DFT results

Crystal  Symmetry  Case  Method  Remark  Result
interstitially incorporated C close to where the SiO$_2$ film meets the 4H-SiC(1$\bar{1}$00) substrate  -  1.0 Å into the amorphous SiO2 from interface 1, bonded to 1 C + 1 O at charge +2, bonded to 1 O at charge -2  r²SCAN  one site in one model; shallow levels aren't counted; includes a wider rearrangement of the stack; its rebonding leaves an atom further out short of a bond  lowest-formation-energy charge state with the Fermi level at the valence band edge of 4H-SiC 1 e; stable charge q for a Fermi energy at the 4H-SiC conduction-band edge -1 e
a free-standing (010) film of 6 cation layers cut from antipolar orthorhombic (Pbca) ZrO2  -  indexed on a 10.1 × 5.3 × 5.1 Å cell, with 2 × (O replaced by 2 F) on each face per 51 Å² cell  one-shot HSE06 on r²SCAN+rVV10 orbitals and geometries  not checked against measurements; the bare film is only metastable  oxygen-to-fluorine substitution energy of the bare film per O replaced by 2 F (reactant HF, byproduct H$_2$O, negative if favorable) -2.690 eV; IP − IP_bare (each from the bulk valence band edge and averaged over both faces) -0.61 eV
WN  Pm$\bar{3}$m  interstitial F (F$_{\mathrm{i}}$) diffusion, at rest F takes a site of N and pushes that atom out, under 1 bar of F2, as if the solution stayed dilute and no compound formed  r²SCAN+rVV10 + harmonic transition-state theory on rescaled r²SCAN geometries and vibrations  not checked against measurements; the lowest interstitial has a host atom off its site, which may take a high barrier to reach; in the undisturbed crystal it would dissolve less, bind to vacancies much more strongly and perhaps move faster; a lower path may have been missed; reaching this path from the most stable site may cost more; beyond the dilute limit, so only a formal value  log₁₀[Φ/(atoms m⁻¹ s⁻¹)] at 400 °C -7.9; log₁₀[Φ/(atoms m⁻¹ s⁻¹)] at 800 °C 1.9
RuSi  Pm$\bar{3}$m  vacancy-assisted Ga migration, on Si's site, paired with a vacancy of Si, rich limits set by the pure elements or spontaneous vacancies, ignoring other compounds  optB86b-vdW on r²SCAN geometries  the same calculation in r2SCAN missed its lab check; may not be converged with the cell's size; diffusion in real samples may be far faster  activation energy of diffusion with equilibrium vacancies, Ru-rich 1.78 eV; activation energy of diffusion with equilibrium vacancies, Si-rich 2.38 eV
β-Si3N4(0001) with 6.0 NH2 and 6.0 NH per nm²  -  reaction N-H* + GeH4 → N-GeH3* + H2 (first ligand exchange), 1.50 nm² cell  RPBE//r²SCAN+rVV10  not checked against measurements  pre-reaction adsorption energy (negative = energetically favorable) 0.19 eV; reaction energy from separated reactants to separated products 0.37 eV; ΔE (separated reactants → adsorbed products, before desorption) 0.41 eV; volatile by-product desorption energy -0.04 eV
VSi$_2$  P6$_2$22  random distribution of interstitial oxygen, 12.2 per 100 lattice sites, begun with parallel moments  PBEsol  the interstitials may not be on their most stable site  typical O–O nearest-neighbor distance 3.09 Å; typical nearest-neighbor distance from O to V 2.00 Å; typical nearest-neighbor distance from O to Si 1.74 Å; typical V–V nearest-neighbor distance 2.98 Å; typical nearest-neighbor distance from V to Si 2.46 Å; typical Si–Si nearest-neighbor distance 2.47 Å
amorphous InGaZnO4  -  metal with a share of the trapped electrons at an O vacancy holding one H (charge -1; with two electrons trapped on metals)  HSE06 ΔSCF on r²SCAN geometries  not checked against measurements; a learned potential made the glass; some sites may ionize in a larger cell; some sites aren't minima in HSE06; some sites include a lasting rearrangement of the glass; most sites are probably less stable than at charge +1  1-standard-deviation spread of the Ga 2p XPS chemical shift over the 36 sites at which that atom is gallium 0.30 eV
surface-hydroxylated m-HfO$_2$($\bar{1}$11) (2.3 OH_t and 2.3 OH_br per nm²)  -  B atom (bonded to 3 C, and to O of the surface) of intact adsorbed BMe3, coverage 0.76 per nm²  HSE06 ΔSCF on r²SCAN+rVV10 geometries  not checked against measurements  core-level B 1s binding-energy shift (relative to B bonded to 3 C in gaseous BMe3) -2.44 eV
bond cleavage in SiH$_3$Cl* forming SiH$_3$* + Cl* on Si-terminated tetragonal MoSi$_2$(112) after preadsorption of 8.1 Cl atoms nm⁻²  -  1.24 nm² cell  optB88-vdW//rev-vdW-DF2  the same calculation in rev-vdW-DF2 missed its lab check on clean surfaces' barriers; the layer has a lower arrangement that the search missed; the surface itself rearranges; may include a further rebuilding of the surface  E$_a$,app (from the gas-phase reactant) 2.06 eV; transition-state destabilization relative to the clean surface, both energies referenced to the gas (positive = less stable) 2.05 eV
interstitial H near the interface of Hf$_{0.5}$Zr$_{0.5}$O$_2$/SiO$_2$ on Si(001)  -  2.1 Å into the amorphous SiO2 from interface 2, the first interface of SiO2 with Hf0.5Zr0.5O2, bonded to 1 O at charge +1, bonded to 1 Hf at charge -1, Fermi level at the VBM of Si, against H2 molecules  HSE06  one site in one model; not checked against measurements  formation energy, charge state -1 0.69 eV
reaction Rh(hfac)(CO)2* → Rh(hfac)(CO)* + CO* on Rh(100)  -  hfac: hexafluoroacetylacetonate  rev-vdW-DF2  this method missed its lab check  transition-state energy relative to the adsorbed reactant 0.22 eV; E$_a$,app (from the gas-phase reactant) -4.04 eV
SiH$_2$I$_2$* → SiHI$_2$* + H*, Co/Si-terminated CoSi(100), 1.3 iPr-amd nm⁻² precoverage  -  1.56 nm² cell, iPr-amd: N,N'-diisopropylacetamidinate  harmonic transition-state theory on RPBE//rev-vdW-DF2  -  log10 of the forward rate coefficient in s⁻¹ at 200 °C 11.1; log10 of the forward rate coefficient in s⁻¹ at 300 °C 11.5; log10 of the forward rate coefficient in s⁻¹ at 400 °C 11.8; base-10 logarithm of the reaction probability per incident gas molecule at 300 °C, if not blocked by the layer -4.7